{"formula": "Ge(NMe2)4 adsorbed on bare Cu(111)", "case": "coverage 1.14 per nm², intact", "xc": "vdW-DF2", "remark": "the same calculation in r2SCAN+rVV10 missed its lab check", "E_ad (negative values indicate attraction to the surface) [eV]": -0.68}
{"formula": "InGaZnO4 in a low-density amorphous state at 5.53 g/cm³", "case": "O atom (bonded to 2 In and 1 Zn; 3.16 Å from the defect) at an O vacancy holding two H (charge 0; as two H on metals; the missing O was bonded to 3 In and 1 Ga; nearest metals Ga at 1.9 Å, In at 2.3 Å, In at 2.4 Å, In at 2.8 Å and In at 3.6 Å)", "xc": "r²SCAN", "remark": "not checked against measurements; a learned potential made the glass; includes a lasting rearrangement of the glass; with the core hole its sign may differ", "initial-state contribution to the O 1s binding energy shift from the average over O atoms in the defect-free film [eV]": -0.17, "initial-state O 1s core-level binding energy shift relative to the same atom in the defect-free structure [eV]": -0.17}
{"formula": "dissociative electron attachment to gas-phase RuH2Cl yielding Cl⁻ and RuH2", "xc": "r²SCAN-D4//ωB97X-D3(BJ)", "remark": "not checked against measurements; a species has a lower, rearranged form", "reaction threshold energy from thermochemistry at 0 K [eV]": -0.01}
{"formula": "one Sn atom on a free-standing h-BN monolayer with a four-atom vacancy (one N atom plus its three nearest neighbors removed)", "case": "at its landing site", "xc": "r²SCAN+rVV10", "remark": "this method missed its lab check", "out-of-plane distance from the centre plane of the sheet [Å]": 0.00}